DFT results

According to PBEsol, Mn4Si7 (space group P-4c2) (+0.8% uniaxial strain along [001]) (remark: doubtful) has an electron effective mass m* of 5.28 m_e.